Calculated properties

Sr2Ni(PO4)2 (space group P21/c), (010) surface, ending in Sr over O
functional: r2SCAN+U
surface energy: 0.66 J/m2

ZnTa2O6 (zinc tantalate) (space group Pbcn), (010) slab, top layer 2 O, then Ta
functional: r2SCAN
surface energy: 1.28 J/m2

Zn6TiMg5 (100) (space group Cmmm), top layer Zn6TiMg5, then Zn6TiMg5
functional: r2SCAN
surface energy: 0.96 J/m2

quartz-type boron arsenate (10-10), top layer O, then a half layer of O, B (out of BAs), As (out of BAs), a half layer of O, O and O
functional: r2SCAN
surface energy: 0.91 J/m2

V6Si5 (010) (space group Ibam), top layer a half layer of Si, then VSi
functional: r2SCAN
surface energy: 2.12 J/m2

ordered Hf0.5Ti0.5F3 (01-12) (space group R-3m), top layer F, then HfTiF4
functional: r2SCAN+U
surface energy: 0.40 J/m2

FeSb2O6 (100) (space group P42/mnm), top layer 3 O, then FeSb2
functional: r2SCAN
surface energy: 1.28 J/m2

Sr2AgZn7 (space group P-4m2), (112) surface, ending in 2 Zn over Sr2AgZn3
functional: r2SCAN
surface energy: 0.81 J/m2

PtBi2 (space group Pbca), (100) surface, ending in Bi over Bi and 2 Pt
functional: r2SCAN+rVV10
surface energy: 0.90 J/m2

Heusler Zn2AuAg (100), top layer a half layer of Zn, then AgAu
functional: r2SCAN
surface energy: 1.00 J/m2

ZnBaGe (0001) (space group P63/mmc), top layer a half layer of Ba, then ZnGe
functional: r2SCAN
surface energy: 0.81 J/m2

NbTe4 (niobium tetratelluride) (space group P4/mcc), (210) slab, top layer Te, then Te, a half layer of Te and Te
functional: r2SCAN+rVV10
surface energy: 0.31 J/m2

In3MgSr (112) (space group I-4m2), top layer In, then SrMgIn
functional: r2SCAN
surface energy: 0.65 J/m2

Cs3B6H12Se4Br (10-10) (space group P63mc), top layer a half layer of H2Br2, then 2 H
functional: r2SCAN
surface energy: 0.16 J/m2

ZnBaS2 (101) (space group Pnma), top layer Zn, then Ba
functional: r2SCAN+rVV10
surface energy: 0.62 J/m2

Heusler InZrNi2 (100), top layer a half layer of Ni, then ZrIn
functional: r2SCAN
surface energy: 2.09 J/m2